1. CaVC (space group P-1): r²SCAN magnetic moment per atom 0.01 Bohr magnetons per atom
2. K3Ta2TcO8F (space group Cmmm, No. 65): HSE06 calculated smallest direct gap 1.57 eV
3. HgGaF5 (space group C2/c, No. 15): HSE06 calculated smallest direct gap 4.47 eV
4. Ni4AlPSe4 (space group P3m1, No. 156): r²SCAN+rVV10 volume per atom 17.8 Å^3/atom